r²SCAN run on tetragonal PdCrTeO6 (P42nm), (001) surface, terminated by a half layer of TeO2, with 2 O beneath finished: vacuum work function = 5.3 eV